alpha-LiGaO2(11-20) slab (#166), 8.7 Å thick film by r2SCAN+D4 → calculated VBM–CBM gap 3.17 eV [measured: bulk LiGaO2 (Pna21): band gap = 5.2 eV]